{"formula": "Ni3Sr", "sg": "R-3m", "xc": "r2SCAN", "net moment [μB per atom]": 0.27}
{"formula": "4H-GaP", "sg": "P63mc", "xc": "r²SCAN+rVV10", "density [g/cm³]": 4.16, "energy above competing phases [meV/atom]": -433, "cohesive energy [eV/atom]": 3.80, "experiment": "GaP (F-43m): cohesive energy 165.8 kcal/mol; GaP (cubic -43m, F-43m): density 4130 kg/m³"}
{"formula": "BeY2SrO5", "sg": "Ima2", "xc": "r2SCAN", "volume [Å³ per atom]": 13.0}
{"formula": "CaAuSb", "sg": "P63mc", "xc": "r²SCAN+rVV10", "energy of formation [eV per atom]": -0.91}
{"formula": "YAlSe3", "sg": "Pnma", "xc": "HSE06", "calculated band gap [eV]": 2.93}
{"formula": "RbInO2", "sg": "R-3m", "xc": "an optimally tuned hybrid with spin-orbit coupling", "calculated band gap [eV]": 4.32}
{"formula": "LaBi3Fe4O12", "sg": "Pm", "xc": "r²SCAN+U", "density [g/cm³]": 7.25, "energy above competing phases [meV/atom]": 39}
{"formula": "NiMnP2O8", "sg": "C2/m", "xc": "r2SCAN", "density [g/cm³]": 4.11}